Calculated properties

According to GGA-PBE, Mo3TaS6Se2 (P3m1, no. 156) (-4.5% biaxial strain in the (0001) plane, other dimensions held) has an average DOS within approximately ±0.4 eV of the Fermi level of 0.190 states/eV per atom.

According to GFN1-xTB (tight binding), NbSSe (P3m1) (+2.4% biaxial strain in the (0001) plane) has an average DOS within approximately ±0.4 eV of the Fermi level of 1.052 states/eV per atom, an elastic strain energy of 7.556 meV per atom and a ⟨σ∥⟩ (tension positive) of 2.744 GPa.

According to rSCAN, IrNi5Cu2Al8 (Cmmm, no. 65) (+2.4% uniaxial strain along [100]) has an average DOS within approximately ±0.4 eV of the Fermi level of 0.349 states/eV per atom.

According to r²SCAN, W3VGeSi7 (Imm2, no. 44) has an average DOS within approximately ±0.4 eV of the Fermi level of 0.239 states/eV per atom.

At the GGA-PBEsol level, TaNbW2O8 (Cmm2) (-2% biaxial strain in the (010) plane) shows an average DOS within approximately ±0.4 eV of the Fermi level of 0.350 states/eV per atom, an elastic strain energy of 20.21 meV per atom and a ⟨σ∥⟩ (tension positive) of -14.60 GPa.

At the r²SCAN level, Ta3WC4 (P2/m) shows an average DOS within approximately ±0.4 eV of the Fermi level of 0.325 states/eV per atom and a total energy with respect to the C2/m configuration with 46% unlike-atom pairs of 9.233 meV per atom.

According to GGA-PBE, W2MoSe9 (Cmmm, no. 65) has an average DOS within approximately ±0.4 eV of the Fermi level of 0.773 states/eV per atom.

According to r²SCAN, Hf3NbO8 (P-4m2, no. 115) (remark: doubtful: the average over energy may be far from the value at the Fermi level itself, and can even change the other way) has an average DOS within approximately ±0.4 eV of the Fermi level of 0.258 states/eV per atom.

According to SCAN, CoAgSb4 (P21/c, no. 14) has an average DOS within approximately ±0.4 eV of the Fermi level of 0.484 states/eV per atom.

At the GGA-PBE level, Ta3Nb3C2N4 (Pm) (-0.5% biaxial strain in the (010) plane) shows an average DOS within approximately ±0.4 eV of the Fermi level of 0.242 states/eV per atom, an elastic strain energy of 1.221 meV per atom and a ⟨σ∥⟩ (tension positive) of -3.166 GPa.

According to GGA-PBEsol, ordered Si0.5Ge0.25Sn0.25 (Cm, no. 8) (-0.5% uniaxial strain along [100]) has an average DOS within approximately ±0.4 eV of the Fermi level of 0.119 states/eV per atom, an elastic strain energy of 0.178 meV per atom and an axial stress under uniaxial loading (tensile positive) of -0.417 GPa.

At the PBE+D3(BJ) level, Ta2TiMoS8 (Pmm2, no. 25) shows an average DOS within approximately ±0.4 eV of the Fermi level of 0.589 states/eV per atom.